First-principles data

## h-BN (P63/mmc), vacancy of B next to interstitial H, at the measured lattice, charge 0, Cs symmetry, local vibrational mode: the only one, mainly a stretch of N-H
HSE06 results
harmonic wavenumber: 3405 cm-1

## low-density amorphous InGaZnO4 (5.24 g/cm³), In atom (with a share of the trapped electrons; neighbours O at 2.11, 2.15 and 2.18 Å; nearest metal Zn at 2.60 Å; 2.73 Å from the defect) at interstitial H (charge -1; as a hydroxyl; nearest metals Ga at 2.5 Å, Zn at 2.5 Å, In at 2.7 Å, Zn at 3.0 Å and In at 3.1 Å)
LAK ΔSCF on r2SCAN geometries results
remark: not checked against measurements; a learned potential made the glass; it may ionize in a larger cell; metals trap two of the electrons, and in HSE06 such forms are almost never as stable as charge +1; includes a lasting rearrangement of the glass; without the cell's charged background, about 0.2 eV higher per unit of positive charge
core-level In 3d binding-energy shift (relative to its element's mean in the defect-free film): -0.68 eV